Compound; Space group; Method; Remark; Enthalpy of mixing ΔH_mix from the P21/c end members SnGeSe3 and SnGeS3 [meV atom⁻¹]
Sn2Ge2SeS5; P21; PET-MAD-S 1.6 (machine-learned potential); doubtful: it includes the strain energy of another functional's geometry; 3.375